Simulation summary

Task: estimate the HSE06 result for Ba₄SnSiS₈ (Pm, no. 6) (remark: doubtful: it includes the strain energy of another functional's geometry).
Answer: alloy formation enthalpy from the P21/m parent compounds Ba₂SiS₄ and Ba₂SnS₄ 8.572 meV atom⁻¹